Computed values

monoclinic hafnium dioxide, Ca(Hf)–S(O), charge +1, spin 1/2, on the O site with 3 Hf at a mean 2.08 Å, about C1 symmetry, nucleus: S with 1 O at 1.64 Å, 2 Hf at 2.50 to 2.60 Å and 1 Ca at 2.68 Å, part of the defect and with the most spin / PBEsol on HSE06 geometries (remark: this charge is never the stable one; the isotropic part lacks core polarization) / A_iso(³³S) 159 MHz / ³³S axial hyperfine coupling constant b (where A∥ = a + 2b) 46.2 MHz